DFT results

Within GGA-PBEsol, TaFe6In (P4/mmm) is found to have a N(E) within ~0.2 eV of E_F of 0.759 states/eV per atom, a spin polarization near E_F of -66.10 %, a maximum local spin moment of 2.144 μB, a magnetocrystalline anisotropy energy (positive for an easy axis) of 0.065 meV per atom, a MCA energy density (+ easy axis, − easy plane) of 0.824 MJ/m³ and an atomic orbital magnetic moment (most magnetic element) of 0.082 μB.